Computed values

the gas-phase reaction Zn(NMe2)2 → ZnH(NMe2) + MeN=CH2 | r2SCAN-D4//PBE0-D3(BJ) (remark: not checked against measurements) | reaction enthalpy at 298 K 96.1 kJ mol⁻¹
an O vacancy with 2 N in place of 2 O beside it near the interface of amorphous SiO2 on amorphous InGaZnO4 (model 2), 0.5 Å into the amorphous InGaZnO4 from interface 2 | DFT-r2SCAN (remark: one site in one model; one charge is only metastable; the defect moves or rebonds away from this site; includes a wider rearrangement of the stack; the same calculation in HSE06 missed its lab check) | 0/-1 trap level above the valence band edge of amorphous InGaZnO4 4.10 eV | 0/-2 trap level above the valence band edge of amorphous InGaZnO4 2.57 eV
gaseous Co(NH2)2, name: diamidocobalt | B2GP-PLYP-D3(BJ)//ωB97X-D3(BJ) (remark: not checked against measurements; spin-contaminated) | EA (adiabatic) 0.64 eV | anion vertical electron detachment energy (VEDE) 0.81 eV
pristine W(110), pentakis(dimethylamido)tantalum adsorbed on a full inhibitor layer of acetylacetone (enol) (bound by Hacac → C5H7O2* + ½ H2; 2.7 per nm²), less one molecule per cell,, surface cell area 1.48 nm² | r2SCAN+rVV10 (remark: not checked against measurements) | energy of molecular adsorption, with negative values meaning bound -1.11 eV